Calculated properties

Hf4N3 (space group I4/mmm), on the lattice of Nb4N3
functional: DFT (PBEsol)
density of states within about 0.2 eV of the Fermi level: 0.431 states/eV per atom

LaAuCdSb2 (space group P3m1)
functional: PET-MAD-S 1.6 (machine-learned potential)
shear modulus (Hill average): 23.28 GPa
Young's modulus (Hill average): 60.43 GPa
elastic constant C11: 102.0 GPa
elastic constant C12: 40.21 GPa
elastic constant C13: 28.43 GPa
elastic constant C33: 65.36 GPa

Mg3ZnO4 (space group P3m1, trigonal), uniaxially strained by +2% along [0001], zero transverse strain
functional: r2SCAN meta-GGA
mean distance to the nearest neighbour: 1.982 Å
shortest distance from O to its first shell of neighbours: 1.972 Å
longest distance from O to its first shell of neighbours: 2.002 Å

BaSi6N8O (space group Imm2, orthorhombic), -1.2% equibiaxial strain in (001)
functional: DFT (PBEsol)
energy relative to the unstrained cell: 4.514 meV/atom
mean in-plane stress, positive in tension: -5.101 GPa

ZnPb2S3 (space group Immm, orthorhombic)
functional: r2SCAN meta-GGA
density: 6.886 g/cm³
mean distance to the nearest neighbour: 2.680 Å
lattice constant a: 3.871 Å
lattice constant b: 5.854 Å
lattice constant c: 12.26 Å
mean distance from the Zn site to its 6 nearest neighbours: 2.673 Å

MgY3O (space group Pm-3m, cubic)
functional: HSE06 hybrid DFT
density of states within about 0.4 eV of the Fermi level: 0.450 states/eV per atom
shear modulus (Hill average): 53.31 GPa
Young's modulus (Hill average): 128.8 GPa
highest zone-centre vibration of the computed cell: 349.9 cm⁻¹
Poisson's ratio (Hill average): 0.209
longitudinal speed of sound in a polycrystal: 5.658 km/s

MgZrIrRh (space group F-43m)
functional: DFT (PBEsol)
volume: 15.9 Å³ per atom

Hf3Ni2IrCu3Al3 (space group Imm2, orthorhombic)
functional: HSE06 hybrid DFT
formation energy: -0.58 eV per atom

ScNb2Ru3 (space group P4/mmm, tetragonal)
functional: DFT (PBEsol)
volume: 15.6 Å³ per atom

Ag3GeS4 (space group I-42m, tetragonal)
functional: rev-vdW-DF2
density of states within about 0.2 eV of the Fermi level: 0.731 states/eV per atom

Mn2IrGe (space group P4/mmm, tetragonal)
functional: r2SCAN+rVV10
density of states within about 0.2 eV of the Fermi level: 0.416 states/eV per atom
mean Fermi velocity: 4.408 10⁵ m/s
spin polarisation near the Fermi level: -32.32 %
largest spin moment on one atom: 3.670 μB

Lu3CuO6 (space group P-1)
functional: HSE06 hybrid DFT
lowest optical phonon at the zone centre (negative if imaginary): 88.27 cm⁻¹